According to r2SCAN+rVV10, C16H19NO3S (No. 1) has a me* at 15° from the (010) plane normal of 6.1 m_0 and an electron effective mass along a direction 12° from [100] of 12 m_0.

According to r2SCAN, Na4MgH6 (No. 9) has a me* (19° from [101]) of 1.2 m_0, a b-axis electron effective mass of 1.2 m_0 and a me* (8° from [10−1]) of 2.0 m_0.

At the r2SCAN+rVV10 level, C20H20CdN2O8 (No. 2) shows an electron effective mass along a direction 3° from [100] of 1.9 m_0 and a me* (12° from [111]) of 8.7 m_0.

At the r2SCAN level, Ag5(PO4)Te (P4/nmm) shows an effective mass of electrons in the (001) plane of 0.35 m_0 and an electron effective mass me* along the c direction of 0.26 m_0.